DFT results

Calculations on initially bare InP(110), after adsorbing 8.2 I per nm² (1.47 nm² cell) with rev-vdW-DF2//r2SCAN+rVV10 (remark: a rebuilt layer, which a real surface needn't reach; r2SCAN+rVV10 missed its lab check on level shifts) yield a shift of the vacuum level from the unmodified surface, relative to the potential deep in the slab of 1.44 eV.

With RPBE//r2SCAN+rVV10, we obtain for the originally bare (1-102) face of alpha-Al2O3 after uptake of 4.1 HF molecules per square nanometer (cell area 1.22 nm²) a shift of the vacuum level from the unmodified surface, relative to the potential deep in the slab of 1.38 eV.

With RPBE//r2SCAN+rVV10, we obtain for GaN(10-10) with one NH2 on each top Ga and one H on each top N, after adsorption of 1.0 HCl per nm² (cell area 0.99 nm²) a shift of the vacuum level from the unmodified surface, relative to the potential deep in the slab of 0.79 eV.

Calculations on initially bare Cu2O(111), after replacing 2.4 O per nm² by 2 Cl each (cell area 1.24 nm²) with rev-vdW-DF2//r2SCAN+rVV10 (remark: a rebuilt layer, which a real surface needn't reach) yield a shift of the vacuum level from the unmodified surface, relative to the potential deep in the slab of 0.70 eV.

Calculations on amorphous HfO2, initial OH coverage 6.7 nm⁻², adsorbed HCl amount 1.7 nm⁻² (cell area 1.20 nm²) with RPBE//r2SCAN+rVV10 (remark: a rebuilt layer, which a real surface needn't reach; one patch of a glass that a learned potential made) yield a shift of the vacuum level from the unmodified surface, relative to the potential deep in the slab of 0.78 eV.

Calculations on a rearranged form of amorphous SiO2 with OH, after adsorbing 2.8 HF per nm² (1.45 nm² cell) with r2SCAN+rVV10 (remark: a rebuilt layer, which a real surface needn't reach; one patch of a glass that a learned potential made) yield a shift of the vacuum level from the unmodified surface, relative to the potential deep in the slab of 0.49 eV.

With HSE06//r2SCAN+rVV10, we obtain for F-adsorbed GaAs(110) (θ = 22.2 F/nm², initially adsorbate-free surface) (cell area 1.35 nm²) (remark: a rebuilt layer, which a real surface needn't reach; r2SCAN+rVV10 missed its lab check on level shifts) a shift of the vacuum level from the unmodified surface, relative to the potential deep in the slab of 2.56 eV.

Calculations on 4H-SiC(0001), with one H on each top Si atom, after replacing 12.2 H per nm² by I (0.98 nm² cell) with rev-vdW-DF2//r2SCAN+rVV10 (remark: a rebuilt layer, which a real surface needn't reach; on the hexagonally stacked one of this polytype's two terraces; r2SCAN+rVV10 missed its lab check on level shifts) yield a shift of the vacuum level from the unmodified surface, relative to the potential deep in the slab of 0.77 eV.

With HSE06//r2SCAN+rVV10, we obtain for the (0001) face of β-Si3N4 (6.0 OH + 6.0 NH per nm²) after adsorption of 1.3 HF per nm² (cell area 1.50 nm²) (remark: a rebuilt layer, which a real surface needn't reach; the starting surface has a lower form) a shift of the vacuum level from the unmodified surface, relative to the potential deep in the slab of -1.11 eV.

With rev-vdW-DF2//r2SCAN+rVV10, we obtain for restructured fluorinated hexagonal La2O3(0001) bearing F, with 3.3 O per nm² each replaced by 2 F (cell area 1.20 nm²) (remark: a rebuilt layer, which a real surface needn't reach; the slab may be too thin) a shift of the vacuum level from the unmodified surface, relative to the potential deep in the slab of 0.37 eV.

Calculations on diamond(111), with one H on each top C atom, after adsorbing 1.1 HF per nm² (cell area 0.88 nm²) with rev-vdW-DF2//r2SCAN+rVV10 (remark: a rebuilt layer, which a real surface needn't reach; r2SCAN+rVV10 missed its lab check on level shifts; this coverage is unstable against its neighbours, or a lower structure was missed) yield a shift of the vacuum level from the unmodified surface, relative to the potential deep in the slab of 0.39 eV.

With HSE06//r2SCAN+rVV10, we obtain for MgO(111) pre-hydroxylated to 13.1 bridging OH/nm², with 13.1 OH/nm² subsequently displaced by Br (cell area 0.92 nm²) (remark: a rebuilt layer, which a real surface needn't reach) a shift of the vacuum level from the unmodified surface, relative to the potential deep in the slab of 3.93 eV.

With HSE06//r2SCAN+rVV10, we obtain for AlN(0001) with 75% of the surface Al atoms terminated by NH2 and 25% by NH3, after adsorption of 2.0 HCl/nm² (cell area 1.00 nm²) (remark: a rebuilt layer, which a real surface needn't reach; the polar slab has an unscreened field) a shift of the vacuum level from the unmodified surface, relative to the potential deep in the slab of 0.74 eV.

With rev-vdW-DF2//r2SCAN+rVV10, we obtain for mono-H-terminated Ge(100)-(2×1) (one H bonded to each dimer atom) following adsorption of 1.6 HF per nm² (cell area 1.28 nm²) (remark: a rebuilt layer, which a real surface needn't reach; r2SCAN+rVV10 missed its lab check on level shifts) a shift of the vacuum level from the unmodified surface, relative to the potential deep in the slab of 0.34 eV.

With HSE06//r2SCAN+rVV10, we obtain for a rearranged configuration of clean monoclinic ZrO2(001) after Br-for-O substitution (5.6 O nm⁻², 2 Br per O) (cell area 1.07 nm²) (remark: a rebuilt layer, which a real surface needn't reach) a shift of the vacuum level from the unmodified surface, relative to the potential deep in the slab of 0.70 eV.